Calculated properties

At the r2SCAN with a full core hole level, an O atom (neighbours Ga at 1.86 Å (which has 5 O), Ga at 1.87 Å (4 O), In at 2.22 Å (6 O)) in amorphous In-Ga oxide (In:Ga = 1:5) (defect-free, quenched sample 6, 1 eV broadening, energy scale calibrated to ZnO's measured peak) (remark: not checked against measurements; a learned potential made the glass) shows an O K-edge XANES peak height (absolute cross section, peak 1 of 3) of 1.25 Mb, a σ_abs at O K-edge peak 2 of 3 of 1.06 Mb and an O K-edge NEXAFS cross section at the 3rd of 3 maxima of 0.38 Mb.
According to r2SCAN with a full core hole, an O atom (of a hydroxyl; neighbours Ga at 1.93 Å (which has 4 O), Ga at 1.98 Å (4 O); H at 0.975 Å; 0.98 Å from the defect) at interstitial H (charge +1; as a hydroxyl; nearest metals Ga at 2.4 Å, Ga at 2.5 Å, Zn at 2.8 Å, In at 3.4 Å and Zn at 3.5 Å) in amorphous mixed oxide of indium, gallium and zinc in the atomic proportions 1:3:6 (1 eV broadening, energy scale calibrated to ZnO's measured peak) (remark: not checked against measurements; a learned potential made the glass) has an O K-edge XANES peak height (absolute cross section, peak 1 of 2) of 2.08 Mb and a σ_abs at O K-edge peak 2 of 2 of 0.51 Mb.
According to r2SCAN with a full core hole, an O atom (neighbours Ga at 1.83 Å (which has 4 O), Zn at 1.99 Å (4 O), In at 2.04 Å (5 O)) in low-density a-InGaZnO4 (ρ = 5.24 g/cm³) (defect-free, quenched sample 7, rearranged to a lower form, 1 eV broadening, energy scale calibrated to ZnO's measured peak) (remark: not checked against measurements; a learned potential made the glass) has an O K-edge XANES peak height (absolute cross section, peak 1 of 3) of 0.94 Mb, a σ_abs at O K-edge peak 2 of 3 of 0.78 Mb and an O K-edge NEXAFS cross section at the 3rd of 3 maxima of 0.66 Mb.
At the r2SCAN with a full core hole level, an O atom (neighbours Ga at 1.83 Å (which has 4 O), Ga at 1.87 Å (4 O), Zn at 2.00 Å (4 O)) in amorphous Ga-Zn-O with Ga:Zn = 2:1 (defect-free, quenched sample 5, 1 eV broadening, energy scale calibrated to ZnO's measured peak) (remark: not checked against measurements; a learned potential made the glass) shows an O K-edge XANES peak height (absolute cross section, peak 1 of 4) of 1.13 Mb, a σ_abs at O K-edge peak 2 of 4 of 1.06 Mb, an O K-edge NEXAFS cross section at the 3rd of 4 maxima of 0.48 Mb and an absolute height of the 4th of 4 oxygen K-edge XAS peaks of 0.36 Mb.
At the LAK with a full core hole on r2SCAN geometries level, an O atom (of a hydroxyl; neighbours Ga at 1.89 Å (which has 4 O), Zn at 2.03 Å (4 O); H at 0.999 Å; 1.0 Å from the defect) at interstitial H (charge +1; as a hydroxyl; nearest metals Ga at 2.4 Å, Zn at 2.4 Å, Zn at 2.5 Å, Zn at 2.9 Å and Zn at 3.0 Å) in amorphous Ga-Zn-O with Ga:Zn = 1:2 (1 eV broadening, energy scale calibrated to ZnO's measured peak) (remark: not checked against measurements; a learned potential made the glass; includes a lasting rearrangement of the glass) shows an O K-edge XANES peak height (absolute cross section, peak 1 of 2) of 1.27 Mb and a σ_abs at O K-edge peak 2 of 2 of 0.58 Mb.
According to r2SCAN with half a core hole, an O atom (neighbours Ga at 1.81 Å (which has 4 O), Ga at 2.00 Å (5 O), In at 2.19 Å (6 O)) in amorphous In-Ga-O with In:Ga = 2:1 (defect-free, quenched sample 1, 1 eV broadening, energy scale calibrated to ZnO's measured peak) (remark: not checked against measurements; a learned potential made the glass) has an O K-edge XANES peak height (absolute cross section, peak 1 of 2) of 1.18 Mb and a σ_abs at O K-edge peak 2 of 2 of 0.87 Mb.
At the r2SCAN with a full core hole level, an O atom (neighbours Zn at 1.88 Å (which has 3 O), Zn at 1.93 Å (5 O), Zn at 1.94 Å (4 O); 3.32 Å from the defect) at an O vacancy (charge 0; the missing O was bonded to 2 In and 2 Zn; nearest metals Zn at 1.7 Å, In at 2.0 Å, In at 2.1 Å, Zn at 2.4 Å and In at 3.2 Å) in amorphous mixed oxide of indium, gallium and zinc in the atomic proportions 1:1:2 (1 eV broadening, energy scale calibrated to ZnO's measured peak) (remark: not checked against measurements; a learned potential made the glass) shows an O K-edge XANES peak height (absolute cross section, peak 1 of 3) of 0.88 Mb, a σ_abs at O K-edge peak 2 of 3 of 0.76 Mb and an O K-edge NEXAFS cross section at the 3rd of 3 maxima of 0.52 Mb.
According to r2SCAN with half a core hole, an O atom (neighbours Ga at 1.88 Å (which has 5 O), Zn at 1.90 Å (4 O), In at 2.27 Å (5 O), Zn at 2.28 Å (5 O)) in amorphous mixed oxide of indium, gallium and zinc in the atomic proportions 2:3:1 (defect-free, quenched sample 1, 1 eV broadening, energy scale calibrated to ZnO's measured peak) (remark: not checked against measurements; a learned potential made the glass) has an O K-edge XANES peak height (absolute cross section, peak 1 of 3) of 1.21 Mb, a σ_abs at O K-edge peak 2 of 3 of 0.78 Mb and an O K-edge NEXAFS cross section at the 3rd of 3 maxima of 0.74 Mb.
At the r2SCAN with a full core hole level, an O atom (of a hydroxyl; neighbours Zn at 2.01 Å (which has 4 O), In at 2.21 Å (5 O), Zn at 2.23 Å (4 O); H at 0.971 Å; 0.97 Å from the defect) at interstitial H (charge +1; as a hydroxyl; nearest metals Zn at 2.4 Å, In at 2.5 Å, Zn at 2.6 Å, Ga at 2.8 Å and Zn at 3.5 Å) in amorphous mixed oxide of indium, gallium and zinc in the atomic proportions 1:3:2 (1 eV broadening, energy scale calibrated to ZnO's measured peak) (remark: not checked against measurements; a learned potential made the glass) shows an O K-edge XANES peak height (absolute cross section, peak 1 of 2) of 1.45 Mb and a σ_abs at O K-edge peak 2 of 2 of 0.70 Mb.
According to r2SCAN with a full core hole, an O atom (neighbours Zn at 1.97 Å (which has 4 O), Zn at 1.99 Å (5 O), Zn at 2.11 Å (4 O), In at 2.15 Å (6 O)) in amorphous In-Zn oxide (In:Zn = 1:2) (defect-free, quenched sample 5, 1 eV broadening, energy scale calibrated to ZnO's measured peak) (remark: not checked against measurements; a learned potential made the glass) has an O K-edge XANES peak height (absolute cross section, peak 1 of 2) of 0.98 Mb and a σ_abs at O K-edge peak 2 of 2 of 0.95 Mb.
According to r2SCAN with half a core hole, an O atom (of a hydroxyl; neighbours Zn at 2.02 Å (which has 5 O), In at 2.17 Å (6 O), Zn at 2.18 Å (5 O); H at 0.981 Å; 0.98 Å from the defect) at interstitial H (charge +1; as a hydroxyl; nearest metals Zn at 2.4 Å, Ga at 2.4 Å, In at 2.4 Å, Zn at 2.6 Å and In at 2.7 Å) in amorphous mixed oxide of indium, gallium and zinc in the atomic proportions 2:1:3 (1 eV broadening, energy scale calibrated to ZnO's measured peak) (remark: not checked against measurements; a learned potential made the glass; includes a lasting rearrangement of the glass) has an O K-edge XANES peak height (absolute cross section, peak 1 of 2) of 1.30 Mb and a σ_abs at O K-edge peak 2 of 2 of 1.47 Mb.
At the r2SCAN with half a core hole level, an O atom (neighbours Zn at 1.89 Å (which has 3 O), Zn at 1.94 Å (4 O), Zn at 1.98 Å (4 O), Zn at 2.00 Å (4 O); 3.04 Å from the defect) at an O vacancy (charge +2; the missing O was bonded to 1 In and 3 Zn; nearest metals Zn at 2.4 Å, Zn at 2.5 Å, Zn at 2.7 Å, Zn at 3.1 Å and In at 3.1 Å) in amorphous In-Zn-O with In:Zn = 1:5 (1 eV broadening, energy scale calibrated to ZnO's measured peak) (remark: not checked against measurements; a learned potential made the glass; includes a lasting rearrangement of the glass) shows an O K-edge XANES peak height (absolute cross section, peak 1 of 2) of 0.65 Mb and a σ_abs at O K-edge peak 2 of 2 of 1.31 Mb.
At the r2SCAN with half a core hole level, an O atom (neighbours Ga at 1.85 Å (which has 5 O), Ga at 1.86 Å (5 O), Zn at 1.99 Å (4 O)) in amorphous Ga-Zn oxide (Ga:Zn = 5:1) (defect-free, quenched sample 1, 1 eV broadening, energy scale calibrated to ZnO's measured peak) (remark: not checked against measurements; a learned potential made the glass) shows an O K-edge XANES peak height (absolute cross section, peak 1 of 3) of 0.91 Mb, a σ_abs at O K-edge peak 2 of 3 of 1.14 Mb and an O K-edge NEXAFS cross section at the 3rd of 3 maxima of 0.62 Mb.
According to LAK with a full core hole on r2SCAN geometries, an O atom (neighbours Zn at 1.95 Å (which has 4 O), Zn at 1.97 Å (4 O), Zn at 1.98 Å (4 O), Zn at 1.99 Å (4 O)) in amorphous Ga-Zn-O with Ga:Zn = 1:5 (defect-free, quenched sample 4, 1 eV broadening, energy scale calibrated to ZnO's measured peak) (remark: not checked against measurements; a learned potential made the glass) has an O K-edge XANES peak height (absolute cross section, peak 1 of 4) of 0.98 Mb, a σ_abs at O K-edge peak 2 of 4 of 0.95 Mb, an O K-edge NEXAFS cross section at the 3rd of 4 maxima of 0.39 Mb and an absolute height of the 4th of 4 oxygen K-edge XAS peaks of 0.42 Mb.
According to LAK with a full core hole on r2SCAN geometries, an O atom (neighbours Ga at 1.92 Å (which has 4 O), Zn at 1.94 Å (4 O), Ga at 1.98 Å (5 O), In at 2.63 Å (5 O); 3.35 Å from the defect) at an O vacancy (charge 0; the missing O was bonded to 2 In and 1 Ga; nearest metals Ga at 1.4 Å, In at 1.8 Å, In at 2.3 Å, Zn at 2.7 Å and Zn at 3.4 Å) in amorphous mixed oxide of indium, gallium and zinc in the atomic proportions 4:2:3 (1 eV broadening, energy scale calibrated to ZnO's measured peak) (remark: not checked against measurements; a learned potential made the glass) has an O K-edge XANES peak height (absolute cross section, peak 1 of 2) of 1.16 Mb and a σ_abs at O K-edge peak 2 of 2 of 0.85 Mb.
According to r2SCAN with half a core hole, an O atom (neighbours Ga at 1.87 Å (which has 4 O), Ga at 1.90 Å (5 O), Zn at 2.00 Å (4 O)) in amorphous mixed oxide of indium, gallium and zinc in the atomic proportions 1:4:1 (defect-free, quenched sample 4, 1 eV broadening, energy scale calibrated to ZnO's measured peak) (remark: not checked against measurements; a learned potential made the glass) has an O K-edge XANES peak height (absolute cross section, peak 1 of 3) of 1.09 Mb, a σ_abs at O K-edge peak 2 of 3 of 1.14 Mb and an O K-edge NEXAFS cross section at the 3rd of 3 maxima of 0.43 Mb.
According to r2SCAN with a full core hole, an O atom (neighbours Ga at 1.82 Å (which has 4 O), Zn at 1.89 Å (4 O), Zn at 1.96 Å (4 O)) in amorphous Ga-Zn oxide (Ga:Zn = 1:1) (defect-free, quenched sample 4, 1 eV broadening, energy scale calibrated to ZnO's measured peak) (remark: not checked against measurements; a learned potential made the glass) has an O K-edge XANES peak height (absolute cross section, peak 1 of 4) of 0.98 Mb, a σ_abs at O K-edge peak 2 of 4 of 0.99 Mb, an O K-edge NEXAFS cross section at the 3rd of 4 maxima of 0.40 Mb and an absolute height of the 4th of 4 oxygen K-edge XAS peaks of 0.46 Mb.
At the r2SCAN with a full core hole level, an O atom (neighbours Zn at 1.97 Å (which has 4 O), In at 2.07 Å (6 O), Zn at 2.08 Å (4 O), In at 2.31 Å (6 O)) in amorphous In-Zn-O with In:Zn = 1:1 (defect-free, quenched sample 5, 1 eV broadening, energy scale calibrated to ZnO's measured peak) (remark: not checked against measurements; a learned potential made the glass) shows an O K-edge XANES peak height (absolute cross section, peak 1 of 2) of 0.97 Mb and a σ_abs at O K-edge peak 2 of 2 of 0.91 Mb.
At the r2SCAN with half a core hole level, an O atom (neighbours Ga at 1.82 Å (which has 4 O), Zn at 2.08 Å (4 O), Zn at 2.09 Å (4 O), In at 2.26 Å (4 O); 2.1 Å from the defect) at an O vacancy (charge 0; the missing O was bonded to 1 In and 2 Ga; nearest metals In at 1.6 Å, Ga at 1.7 Å, Ga at 2.2 Å, Zn at 3.4 Å and Zn at 3.5 Å) in amorphous In-Ga-Zn oxide (In:Ga:Zn = 2:1:1) (1 eV broadening, energy scale calibrated to ZnO's measured peak) (remark: not checked against measurements; a learned potential made the glass) shows an O K-edge XANES peak height (absolute cross section, peak 1 of 4) of 1.19 Mb, a σ_abs at O K-edge peak 2 of 4 of 0.89 Mb, an O K-edge NEXAFS cross section at the 3rd of 4 maxima of 0.52 Mb and an absolute height of the 4th of 4 oxygen K-edge XAS peaks of 0.56 Mb.
At the LAK with a full core hole on r2SCAN geometries level, the mean spectrum of 56 random O atoms in amorphous mixed oxide of indium, gallium and zinc in the atomic proportions 5:1:6 (defect-free, 1 eV broadening, energy scale calibrated to ZnO's measured peak) (remark: not checked against measurements; a learned potential made the glass) shows an O K-edge peak absorption cross section (single peak) of 0.89 Mb.
At the r2SCAN with a full core hole level, an O atom (of a hydroxyl; neighbours Zn at 1.92 Å (which has 4 O), Zn at 2.03 Å (5 O), Zn at 2.15 Å (4 O); H at 0.973 Å; 0.97 Å from the defect) at interstitial H (charge +1; as a hydroxyl; nearest metals Zn at 2.4 Å, Zn at 2.5 Å, Zn at 2.7 Å, Zn at 2.8 Å and Ga at 3.1 Å) in amorphous In-Ga-Zn oxide (In:Ga:Zn = 3:1:2) (1 eV broadening, energy scale calibrated to ZnO's measured peak) (remark: not checked against measurements; a learned potential made the glass) shows an O K-edge XANES peak height (absolute cross section, peak 1 of 2) of 1.78 Mb and a σ_abs at O K-edge peak 2 of 2 of 0.64 Mb.
According to LAK with a full core hole on r2SCAN geometries, an O atom (neighbours Zn at 1.90 Å (which has 4 O), Zn at 1.94 Å (4 O), In at 2.11 Å (5 O), Zn at 2.44 Å (5 O)) in amorphous In-Zn-O with In:Zn = 1:3 (defect-free, quenched sample 7, 1 eV broadening, energy scale calibrated to ZnO's measured peak) (remark: not checked against measurements; a learned potential made the glass) has an O K-edge XANES peak height (absolute cross section, peak 1 of 3) of 0.96 Mb, a σ_abs at O K-edge peak 2 of 3 of 0.87 Mb and an O K-edge NEXAFS cross section at the 3rd of 3 maxima of 0.41 Mb.
At the r2SCAN with a full core hole level, an O atom (neighbours Ga at 1.80 Å (which has 4 O), Ga at 1.96 Å (5 O), Ga at 1.98 Å (5 O)) in amorphous Ga2O3 (defect-free, quenched sample 7, rearranged to a lower form, 1 eV broadening, energy scale calibrated to ZnO's measured peak) (remark: not checked against measurements; a learned potential made the glass) shows an O K-edge XANES peak height (absolute cross section, peak 1 of 2) of 1.44 Mb and a σ_abs at O K-edge peak 2 of 2 of 0.61 Mb.
At the LAK with a full core hole on r2SCAN geometries level, an O atom (neighbours Zn at 1.86 Å (which has 4 O), In at 2.07 Å (5 O), In at 2.09 Å (5 O); 1.98 Å from the defect) at an O vacancy (charge +2; the missing O was bonded to 2 In, 1 Ga and 1 Zn; nearest metals In at 2.5 Å, Zn at 2.5 Å, In at 2.6 Å, Ga at 3.1 Å and Ga at 3.1 Å) in amorphous In-Ga-Zn oxide (In:Ga:Zn = 3:2:1) (1 eV broadening, energy scale calibrated to ZnO's measured peak) (remark: not checked against measurements; a learned potential made the glass) shows an O K-edge XANES peak height (absolute cross section, peak 1 of 3) of 1.15 Mb, a σ_abs at O K-edge peak 2 of 3 of 0.92 Mb and an O K-edge NEXAFS cross section at the 3rd of 3 maxima of 0.33 Mb.
At the r2SCAN with half a core hole level, an O atom (of a hydroxyl; neighbours In at 2.16 Å (which has 5 O), In at 2.29 Å (6 O), In at 2.46 Å (6 O); H at 0.972 Å; 0.97 Å from the defect) at interstitial H (charge +1; as a hydroxyl; nearest metals In at 2.7 Å, In at 2.7 Å, In at 2.7 Å, In at 3.2 Å and In at 3.2 Å) in amorphous mixed oxide of indium, gallium and zinc in the atomic proportions 10:1:1 (1 eV broadening, energy scale calibrated to ZnO's measured peak) (remark: not checked against measurements; a learned potential made the glass; the structure isn't a minimum in HSE06) shows an O K-edge XANES peak height (absolute cross section, peak 1 of 2) of 1.43 Mb and a σ_abs at O K-edge peak 2 of 2 of 0.50 Mb.
According to r2SCAN with half a core hole, an O atom (neighbours Ga at 1.89 Å (which has 5 O), Zn at 2.07 Å (3 O), Zn at 2.07 Å (4 O), Zn at 2.12 Å (5 O), Zn at 2.32 Å (4 O); 3.16 Å from the defect) at an O vacancy (charge 0; the missing O was bonded to 1 Ga and 3 Zn; nearest metals Zn at 1.2 Å, Ga at 1.9 Å, Zn at 2.3 Å, Zn at 2.6 Å and Zn at 3.6 Å) in amorphous mixed oxide of indium, gallium and zinc in the atomic proportions 2:1:2 (1 eV broadening, energy scale calibrated to ZnO's measured peak) (remark: not checked against measurements; a learned potential made the glass) has an O K-edge XANES peak height (absolute cross section, peak 1 of 2) of 1.36 Mb and a σ_abs at O K-edge peak 2 of 2 of 0.96 Mb.
At the r2SCAN with half a core hole level, an O atom (neighbours Ga at 1.83 Å (which has 4 O), Zn at 1.93 Å (4 O), Zn at 1.94 Å (4 O)) in amorphous mixed oxide of indium, gallium and zinc in the atomic proportions 1:1:4 (defect-free, quenched sample 5, 1 eV broadening, energy scale calibrated to ZnO's measured peak) (remark: not checked against measurements; a learned potential made the glass) shows an O K-edge XANES peak height (absolute cross section, peak 1 of 3) of 1.15 Mb, a σ_abs at O K-edge peak 2 of 3 of 0.74 Mb and an O K-edge NEXAFS cross section at the 3rd of 3 maxima of 0.52 Mb.
At the r2SCAN with half a core hole level, an O atom (neighbours In at 2.19 Å (which has 5 O), In at 2.21 Å (5 O), In at 2.23 Å (6 O), In at 2.34 Å (5 O)) in amorphous In-Zn oxide (In:Zn = 5:1) (defect-free, quenched sample 4, 1 eV broadening, energy scale calibrated to ZnO's measured peak) (remark: not checked against measurements; a learned potential made the glass) shows an O K-edge XANES peak height (absolute cross section, peak 1 of 3) of 1.20 Mb, a σ_abs at O K-edge peak 2 of 3 of 1.00 Mb and an O K-edge NEXAFS cross section at the 3rd of 3 maxima of 0.70 Mb.
At the r2SCAN with half a core hole level, an O atom (neighbours Ga at 2.10 Å (which has 5 O), In at 2.20 Å (5 O), In at 2.21 Å (5 O), In at 2.21 Å (6 O)) in amorphous In-Ga oxide (In:Ga = 3:1) (defect-free, quenched sample 8, 1 eV broadening, energy scale calibrated to ZnO's measured peak) (remark: not checked against measurements; a learned potential made the glass) shows an O K-edge XANES peak height (absolute cross section, peak 1 of 3) of 1.33 Mb, a σ_abs at O K-edge peak 2 of 3 of 1.00 Mb and an O K-edge NEXAFS cross section at the 3rd of 3 maxima of 0.93 Mb.
According to r2SCAN with half a core hole, an O atom (neighbours Ga at 1.93 Å (which has 4 O), In at 2.17 Å (5 O), In at 2.25 Å (5 O), In at 2.37 Å (6 O)) in amorphous In-Ga-O with In:Ga = 1:2 (defect-free, quenched sample 4, 1 eV broadening, energy scale calibrated to ZnO's measured peak) (remark: not checked against measurements; a learned potential made the glass) has an O K-edge XANES peak height (absolute cross section, peak 1 of 2) of 1.42 Mb and a σ_abs at O K-edge peak 2 of 2 of 1.17 Mb.
According to LAK with a full core hole on r2SCAN geometries, an O atom (neighbours In at 2.12 Å (which has 5 O), In at 2.16 Å (6 O), In at 2.18 Å (5 O), In at 2.24 Å (5 O)) in amorphous In-Zn-O with In:Zn = 2:1 (defect-free, quenched sample 2, 1 eV broadening, energy scale calibrated to ZnO's measured peak) (remark: not checked against measurements; a learned potential made the glass) has an O K-edge XANES peak height (absolute cross section, peak 1 of 3) of 1.18 Mb, a σ_abs at O K-edge peak 2 of 3 of 0.67 Mb and an O K-edge NEXAFS cross section at the 3rd of 3 maxima of 0.44 Mb.
According to r2SCAN with half a core hole, an O atom (neighbours Zn at 2.01 Å (which has 5 O), In at 2.10 Å (6 O), In at 2.10 Å (5 O), In at 2.27 Å (6 O)) in amorphous mixed oxide of indium, gallium and zinc in the atomic proportions 5:1:3 (defect-free, quenched sample 6, 1 eV broadening, energy scale calibrated to ZnO's measured peak) (remark: not checked against measurements; a learned potential made the glass) has an O K-edge XANES peak height (absolute cross section, peak 1 of 4) of 0.75 Mb, a σ_abs at O K-edge peak 2 of 4 of 1.00 Mb, an O K-edge NEXAFS cross section at the 3rd of 4 maxima of 0.95 Mb and an absolute height of the 4th of 4 oxygen K-edge XAS peaks of 0.61 Mb.